First-principles data

DFT (r2SCAN) gives a Zn atom (bonded to 4 O; 2.85 Å from the defect) at interstitial H (charge +1; as a hydroxyl; nearest metals Ga at 2.3 Å, Zn at 2.4 Å, Ga at 2.7 Å, Zn at 2.9 Å and Ga at 3.6 Å) in a-InGaZnO (In:Ga:Zn = 1:1:2) (remark: such values missed their lab check; a learned potential made the glass) an electric quadrupole interaction constant C_Q(⁶⁷Zn) of 23.9 MHz and an EFG asymmetry parameter η of 0.54.